{"formula": "Ge2BiAsSe5", "sg": "Cm", "xc": "PBEsol", "lowest optical phonon at the zone centre (negative if imaginary) [cm⁻¹]": -92.82}
{"formula": "Cu2BeSiS4", "sg": "I-42m, no. 121", "xc": "PBEsol", "lowest optical phonon at the zone centre (negative if imaginary) [cm⁻¹]": 107.5, "mean electronic relative permittivity": 7.510, "long-wavelength refractive index (mean over directions)": 2.740}
{"formula": "TlAuBa2O4", "sg": "P4/mmm, no. 123", "xc": "MACE-MPA-0 (machine-learned potential)", "lowest optical phonon at the zone centre (negative if imaginary) [cm⁻¹]": -63.87}
{"formula": "AlHfTi6", "sg": "P-6m2, no. 187", "case": "under biaxial strain of +0.5% in the (0001) plane", "xc": "PBEsol", "lowest optical phonon at the zone centre (negative if imaginary) [cm⁻¹]": 89.67}
{"formula": "Ga2Au3Ba", "sg": "P6/mmm, no. 191", "case": "at the lattice parameters of BaPd3Ga2", "xc": "PBEsol", "lowest optical phonon at the zone centre (negative if imaginary) [cm⁻¹]": 48.46, "resistivity from phonons at 300 K (in the basal plane) [μΩ cm]": 44.48, "resistivity from phonons at 300 K (along c) [μΩ cm]": 19.87, "electron-phonon coupling constant λ": 0.709, "electrons' mean free path at 300 K [nm]": 4.497}
{"formula": "InPt2Si2", "sg": "C2/m", "xc": "r2SCAN", "lowest optical phonon at the zone centre (negative if imaginary) [cm⁻¹]": 49.44}
{"formula": "ZrSn2S4Se2", "sg": "Cm", "case": "+0.75% biaxial strain in the (010) plane", "xc": "rVV10", "lowest optical phonon at the zone centre (negative if imaginary) [cm⁻¹]": 38.01}
{"formula": "GaInSe2", "sg": "P3m1, no. 156", "case": "external pressure of 1.5 GPa", "xc": "rVV10", "lowest optical phonon at the zone centre (negative if imaginary) [cm⁻¹]": 24.46}
{"formula": "ZnBaSi3", "sg": "I-4m2, no. 119", "xc": "PET-MAD-S 1.6 (machine-learned potential)", "lowest optical phonon at the zone centre (negative if imaginary) [cm⁻¹]": 113.1}
{"formula": "Os2SrO6", "sg": "P-31m, no. 162", "case": "(0001) plane strained biaxially by +1.5%, remaining dimensions unchanged", "xc": "PBEsol", "lowest optical phonon at the zone centre (negative if imaginary) [cm⁻¹]": 102.6}
{"formula": "ThHfCl8", "sg": "I-4m2, no. 119", "case": "(110) plane strained biaxially by +1.5%, remaining dimensions unchanged", "xc": "r2SCAN", "lowest optical phonon at the zone centre (negative if imaginary) [cm⁻¹]": 42.58, "mean electronic relative permittivity": 3.749, "long-wavelength refractive index (mean over directions)": 1.936}
{"formula": "Mo2B3", "sg": "Imm2, no. 44", "xc": "HSE06", "lowest optical phonon at the zone centre (negative if imaginary) [cm⁻¹]": 191.8}
{"formula": "NaSe", "sg": "P-1", "xc": "PBEsol", "lowest optical phonon at the zone centre (negative if imaginary) [cm⁻¹]": 88.19}
{"formula": "Pb4SSe2Te", "sg": "Cmmm, no. 65", "xc": "r2SCAN", "lowest optical phonon at the zone centre (negative if imaginary) [cm⁻¹]": 15.77}
{"formula": "Pb4GeSn3", "sg": "Cmm2, no. 35", "case": "+3.6% axial strain in the [001] direction", "xc": "r2SCAN", "lowest optical phonon at the zone centre (negative if imaginary) [cm⁻¹]": 13.43}
{"formula": "Zn2Mg3O5", "sg": "C2/m, no. 12", "xc": "r2SCAN", "lowest optical phonon at the zone centre (negative if imaginary) [cm⁻¹]": 139.2, "mean lattice thermal conductivity at 300 K [W/(m K)]": 11.53, "mean lattice thermal conductivity at 300 K with a single isotope of each element [W/(m K)]": 11.73}